DFT results

(010) MoAg surface (space group #11), film 12.3 angstroms in thickness; PBE; N(E) within ~0.2 eV of E_F 0.712 states/eV per atom
ordered Ga0.6Al0.4As (space group #8); PBEsol; a-axis lattice constant 13.30 Å; b 4.011 Å; lattice parameter c 9.822 Å
(111) L12 Ni3Fe surface (space group #221), film 4.1 angstroms in thickness; WC; N(E) within ~0.2 eV of E_F 1.232 states/eV per atom; spin polarization near the Fermi level -66.70 %; maximum spin magnetic moment on a single atom 2.918 Bohr magnetons
GeSc2Te4 (space group #119); r²SCAN (remark: doubtful: it includes the strain energy of another functional's geometry); ΔE_f -0.93 eV/atom
R8 Si (space group R-3), (11-20) surface, 16.4 Å film, hydrogen-capped; PET-OMAD-S (machine-learned potential); surface formation energy with respect to the bulk and H2 molecules 0.171 J/m^2
GeI2 (space group #166), free-standing 2D crystal, 3-layer-thick film; PBE0@PBE; valence band maximum below the vacuum level 6.47 eV
(010) GaAl3PAs3 surface (space group #8), film 8.0 angstroms in thickness; r²SCAN; EA 4.15 eV
Sc2Sb2SeTe5 (space group #8), Si replacing Sc (Si_Sc) (next to 1 Sb, 1 Sc and 7 Te), 1 out of 6; PBEsol; substitution energy 3.32 eV
GeSSe, free-standing 2D crystal; SCAN (remark: doubtful); EA 6.04 eV
L12 Ag3Au; r²SCAN; N(E) within ~0.4 eV of E_F 0.262 states/eV per atom; Hill shear modulus 30.18 GPa; E_Hill 83.28 GPa; Γ-point frequency of the computational cell's topmost phonon branch 159.9 1/cm; enthalpy of mixing ΔH_mix with respect to pure Fm-3m silver and Fm-3m gold -58.19 meV/atom; ν_H 0.380
Ga5AlN4P2 (space group P3m1), O substituting for N (site 4 of 4), 8.33% O; PBE; N(E) within ~0.4 eV of E_F 0.087 states/eV per atom
Zr4NiPd3Sn4 (space group #215); PBE; ΔE_f -0.76 eV/atom